{"formula": "Ba2Sr2Zn", "sg": "I4/mmm", "case": "(001) surface, 13.4 Å film", "xc": "DFT-r2SCAN", "work function Φ [eV]": 2.72}
{"formula": "orthorhombic TiNb₃Ga₂", "sg": "Cmmm", "case": "(1 0 0) facet, 10.7-Å-thick slab", "xc": "vdW-DF2", "work function Φ [eV]": 4.37}
{"formula": "rhombohedral In₅AsSb₄", "sg": "R3̄m", "case": "(112̄0) facet, 4.2-Å-thick slab", "xc": "DFT-r2SCAN", "work function Φ [eV]": 4.60}
{"formula": "tetragonal MnPdNiGa", "sg": "I4̄m2", "case": "(1 0 0) facet, 9.5-Å-thick slab", "xc": "DFT (LDA)", "work function Φ [eV]": 4.70}
{"formula": "monoclinic MnPt₂Cu₆", "sg": "C2/m", "case": "(1 0 0) facet, 5.3-Å-thick slab", "xc": "DFT (LDA)", "remark": "not the ground state", "work function Φ [eV]": 4.52}
{"formula": "monoclinic MnCoO₄", "sg": "C2/m", "case": "2D sheet, layer count 2", "xc": "rVV10", "remark": "doubtful", "work function Φ [eV]": 7.79}
{"formula": "ScTiPd2", "sg": "P4/mmm", "case": "(110) surface, 4.5 Å film", "xc": "DFT-PBEsol", "work function Φ [eV]": 3.75}
{"formula": "WPt2Ni2", "sg": "C2/m", "case": "(100) surface, 9.0 Å film", "xc": "DFT-r2SCAN", "work function Φ [eV]": 5.01}
{"formula": "Ag6InAl", "sg": "R-3", "case": "(11-20) surface, 7.6 Å film", "xc": "DFT (LDA)", "work function Φ [eV]": 4.67}
{"formula": "AuAg2SiSe4", "sg": "I-42m", "case": "(100) surface, 5.8 Å film", "xc": "DFT-r2SCAN", "work function Φ [eV]": 5.99}
{"formula": "trigonal Si₅C₃", "sg": "P3m1", "case": "(112̄0) facet, 7.9-Å-thick slab", "xc": "HSE03", "work function Φ [eV]": 4.92}
{"formula": "TiV5", "case": "(110) film, about 14 Å thick ({211} on the underlying cubic axes), with Nb for the outermost V", "xc": "DFT-PBEsol", "work function Φ [eV]": 3.75}
{"formula": "CoPt2", "sg": "P-62m", "case": "(10-10) surface, 12.6 Å film", "xc": "DFT-HSE06", "remark": "doubtful", "work function Φ [eV]": 4.99}
{"formula": "tetragonal LaNiRuGe₂", "sg": "I4̄m2", "case": "(1 0 0) facet, 6.1-Å-thick slab", "xc": "r2SCAN+rVV10", "work function Φ [eV]": 3.78}
{"formula": "hexagonal La₆In₂Al", "sg": "P6̄2m", "case": "(101̄0) facet, 14.6-Å-thick slab", "xc": "DFT-r2SCAN", "work function Φ [eV]": 2.67}
{"formula": "PtAl3", "sg": "Pnma", "case": "(100) surface, 3.4 Å film", "xc": "HSE12s", "work function Φ [eV]": 4.63}
{"formula": "tetragonal NbNi₂", "sg": "I4/mmm", "case": "(0 0 1) facet, 3.9-Å-thick slab", "xc": "r2SCAN+rVV10", "work function Φ [eV]": 4.97}
{"formula": "monoclinic HfTiMo₂N₄", "sg": "C2/m", "case": "(0 1 0) facet, 5.8-Å-thick slab", "xc": "DFT-r2SCAN", "work function Φ [eV]": 2.99}
{"formula": "tetragonal Ca₂BiAs", "sg": "P4/mmm", "case": "(1 1 0) facet, 12.5-Å-thick slab", "xc": "WC", "work function Φ [eV]": 3.56}
{"formula": "tetragonal Ru₂ZnAl₃", "sg": "P4/mmm", "case": "(1 0 1) facet, 11.7-Å-thick slab", "xc": "DFT-HSE06", "work function Φ [eV]": 3.78}
{"formula": "EuHg3", "case": "(0001) film, about 8 Å thick", "xc": "PBEsol+SOC", "remark": "not the ground state", "work function Φ [eV]": 3.81}
{"formula": "tetragonal Ta₂Mn", "sg": "I4/mmm", "case": "(0 0 1) facet, 19.3-Å-thick slab", "xc": "HSE03", "work function Φ [eV]": 4.37}
{"formula": "NiAl₂", "case": "(100)-oriented film, thickness ≈ 13 Å, indexed as {111} in the underlying cubic cell", "xc": "DFT (LDA)", "work function Φ [eV]": 4.60}
{"formula": "hexagonal Y₂FeCo₃", "sg": "P6₃/mmc", "case": "(101̄0) facet, 4.4-Å-thick slab", "xc": "optPBE-vdW", "work function Φ [eV]": 3.12}
{"formula": "orthorhombic PtSi₂", "sg": "Pnnm", "case": "(0 1 0) facet, 12.0-Å-thick slab", "xc": "HSE12+SOC", "work function Φ [eV]": 4.78}
{"formula": "monoclinic Fe₂Ni₅", "sg": "C2/c", "case": "(0 0 1) facet, 12.7-Å-thick slab", "xc": "DFT (LDA)", "work function Φ [eV]": 4.36}
{"formula": "CoPdNi2", "sg": "P4/mmm", "case": "(110) surface, 3.6 Å film", "xc": "HSE12s", "remark": "doubtful: the cells may be in different spin or electronic states, so their differences needn't come from the stated change", "work function Φ [eV]": 4.46}
{"formula": "orthorhombic Ta₃Mo", "sg": "Immm", "case": "(0 1 0) facet, 6.9-Å-thick slab", "xc": "DFT-r2SCAN", "work function Φ [eV]": 4.83}
{"formula": "hexagonal Sc₆RuP₂", "sg": "P6̄2m", "case": "(101̄0) facet, 12.4-Å-thick slab", "xc": "DFT-r2SCAN", "work function Φ [eV]": 2.87}
{"formula": "hexagonal TaSn₂", "sg": "P6₄22", "case": "(0001) facet, 7.4-Å-thick slab", "xc": "HSEsol+SOC", "work function Φ [eV]": 4.32}
{"formula": "hexagonal Hf₃Rh₂PdAl₃", "sg": "P6̄2m", "case": "(101̄0) facet, 18.5-Å-thick slab", "xc": "DFT-HSE06", "work function Φ [eV]": 4.07}
{"formula": "Ca₂Ir₂In", "case": "(100)-oriented film, film thickness ~10 Å, plane indexed on the ordered lattice, Y replacing the outermost Ca atoms", "xc": "DFT-r2SCAN", "work function Φ [eV]": 3.29}